First-principles data

TaW3 in P4/mmm by OFR2 => ΔHf -0.09 eV/atom
ordered Sn₀.₂₅Si₀.₇₅O₂ in Pmmm, No. 47 by DFT-LDA => ΔHf -2.65 eV/atom
TaVN₂ in P-6, No. 174 by r²SCAN+SOC => ΔHf -1.27 eV/atom
Ti₂Pt in I4/mmm, No. 139 by rev-vdW-DF2 => ΔHf -0.74 eV/atom
EuSc₂O₄I in P4/mmm, No. 123 by r2SCAN meta-GGA => ΔHf -3.19 eV/atom
ordered Ba₀.₂₅Sr₀.₂₅Ca₀.₅AuZn in C2/m, No. 12 by PET-MAD-S 1.6 (machine-learned potential) => ΔHf -0.62 eV/atom
Pb₂LaNbO₆ in I4/m, No. 87 by DFT-LDA (remark: doubtful: it includes the strain energy of another functional's geometry) => ΔHf -2.47 eV/atom
cubic perovskite CsMgCl₃ by BLYP => ΔHf -2.02 eV/atom